Computed values

| Compound | Symmetry | Case | Functional | Remark | Result |
|---|---|---|---|---|---|
| Ag₂In₂GeSe₆ | Cc | vanadium-for-Ge substitution, 1 in 4 | DFT-LDA | doubtful: the moment doesn't fit the electron count, so bands are partly filled on this k-mesh | net spin moment of the cell 0.889 μB; largest spin moment on one atom 1.025 μB |
| CaMgF₄ | C2/c | (1 1 0) surface plane, 9.6 Å film | r²SCAN+D4 | - | surface energy 0.80 J/m2 |
| YAuBi₂ | P4/mmm | neutral antisite Au on the Bi sublattice (Au_Bi), 32-atom cell | vdW-DF2 | - | density of states within about 0.4 eV of the Fermi level 0.468 states/eV per atom |
| LaYZn₄Ga₄ | Cmmm | - | AM05 | - | density of states within about 0.4 eV of the Fermi level 0.313 states/eV per atom |